Calculations on Mg4In5Ga [P-1, no. 2] with DFT-r2SCAN yield a hyperbolic bandwidth of 0.00 eV and a ⟨ε2^inter⟩ (800–2500 nm) of 70.